DD-RSH-CAM run on sinoite (Si₂ON₂), Cd-for-Si substitution (Cd_Si) (remark: a further charge may be stable; the carriers may be the host's own; a charge may not be stable) finished: highest stable charge = 4 e